MgZnSiGeO6 (space group R3, No. 146) by AM05 (remark: doubtful: it includes the strain energy of another functional's geometry) => energy of mixing ΔE_mix (reference states: MgZnGe2O6 and MgZnSi2O6, both in space group R3) 5.154 meV per atom